First-principles data

crystal; symmetry; case; theory; remark; substitution energy [eV]
Na3WO4Cl; P4/nmm; S substituting for O, 1 in 16; r²SCAN; doubtful: the cell isn't fully relaxed; 2.72
PdIn; #221; W atom occupying an In lattice site (WIn), site fraction 1/16; BEEF-vdW; doubtful: it includes the strain energy of another functional's geometry; 3.03
SC16 GaAs; Pa-3; Fe substituting for Ga, 1 in 16; WC; doubtful: it includes the strain energy of another functional's geometry; 1.69
Mo8P5; #6; Sb atom occupying a P lattice site (SbP) (site 3 of 5), site fraction 1/10; r2SCAN+SOC; doubtful: it includes the strain energy of another functional's geometry; 2.86
Y3Pd2Ga; #123; Ti atom occupying an Y lattice site (TiY) (8-fold site), site fraction 1/12; GAM; doubtful: it includes the strain energy of another functional's geometry; 1.33
KCuS; #194; Ba atom occupying a K lattice site (BaK), site fraction 1/8; PBEsol; -; -0.20
Mo3Al8; #12; Au atom occupying an Al lattice site (AuAl) (site 4 of 4), site fraction 1/24; r2SCAN+SOC; -; 1.61
rhombohedral perovskite LaGaO3; -; H atom occupying an O lattice site (HO), site fraction 1/18; HSE06; -; 5.90
Ba2Au4AgZn3; #21; K atom occupying a Ba lattice site (KBa), site fraction 1/6; PBEsol; -; 1.54
Gd5Se2O10Br3; #12; Nb atom occupying a Se lattice site (NbSe), site fraction 1/4; PET-OMat-S (machine-learned potential); -; -3.68
β-B3Si; -; S atom occupying a B lattice site (SB) (site 2 of 4), site fraction 1/48; PBEsol; -; 4.02
In4N2PAs; #111; Si atom occupying a P lattice site (SiP), site fraction 1/4; SevenNet-0 (machine-learned potential); -; 1.00
TaSiC2; #8; Ga atom occupying a Si lattice site (GaSi) (site 1 of 2), site fraction 1/12; optB88-vdW; doubtful: it includes the strain energy of another functional's geometry; 0.62
La2Ni3AlGe4; #21; In atom occupying a Ge lattice site (InGe) (site 1 of 3), site fraction 1/12; PBEsol; -; 0.97
CV2; #164; Y atom occupying a vanadium lattice site (Y(V)), site fraction 1/18; BEEF-vdW; doubtful: it includes the strain energy of another functional's geometry; 2.71
AgCuAl6; #225; Mn atom occupying a Cu lattice site (MnCu), site fraction 1/4; N12; doubtful: it includes the strain energy of another functional's geometry; -0.26